Computed values

| Crystal | System | Theory | Remark | Average F–Al ICOHP of added F bonded to 1 Al [eV] | Mean F-Al bond order (ICOBI) for added F bonded to 1 Al |
|---|---|---|---|---|---|
| a rearranged form of amorphous Al2O3 with OH, after adsorbing 7.2 HF per nm² | 1.11 nm² cell | r2SCAN+rVV10 | a rebuilt layer, which a real surface needn't reach; from a provisional projection; one patch of a glass that a learned potential made | -6.91 | 0.54 |